Simulation summary

Q: What does r²SCAN-L give for CoTi2 [I4/mmm, #139]?
A: The net moment is 0.15 μB per atom.

Q: What does r²SCAN+D3(BJ) give for AgTe2O5 [C2/c] (-1.6% biaxial strain in the (001) plane)?
A: The lattice constant a is 12.35 Å, the lattice constant b is 5.247 Å, the lattice constant c is 7.947 Å, the density is 6.261 g/cm³, the mean distance to the nearest neighbour is 1.921 Å and the shortest distance from O to its first shell of neighbours is 1.865 Å.